Se vacancy with added O near the interface of amorphous HfO2 on monolayer WSe2, 1.6 Å inside the WSe2 monolayer, measured from interface 1 by r²SCAN+rVV10 (remark: one site in one model; one charge is only metastable; the same calculation in HSE06 missed its lab check) -> trap level E_t(0/-2) measured from E_V of the WSe2 monolayer 1.75 eV